Computed values

According to HSE, Hf on Al's site next to interstitial N in wurtzite AlN (P63mc) (charge +1, spin 1/2, about C1 symmetry, nucleus: Al with 4 N at 1.86 to 1.89 Å, 5.21 Å from the atom with the most spin) (remark: the isotropic part lacks core polarization) has a smallest-magnitude principal component of A(²⁷Al) of 4.99 MHz, an intermediate-magnitude principal component of A(²⁷Al) of 5.10 MHz and a largest-magnitude principal value of the ²⁷Al hyperfine tensor of 7.56 MHz.